Simulation summary

HSEsol+SOC run on Ba2LaAu [P4mm], (110) surface, 11.1 Å film finished: computed VBM–CBM gap = 0.00 eV
OFR2 run on In4BNP4 [Cm, No. 8] (remark: doubtful: so small a gap may close between the k-points) finished: computed VBM–CBM gap = 0.07 eV
HSE06 hybrid DFT run on TiSi [Cmmm], (100) surface, 12.6 Å film finished: computed VBM–CBM gap = 0.00 eV [measured: bulk TiSi (Pnma): band gap = 0 eV (metallic, no gap)]
HSE06 hybrid DFT run on Ni4CaSi6(001) [I-42m, No. 121], thickness t = 12.6 Å finished: computed VBM–CBM gap = 0.00 eV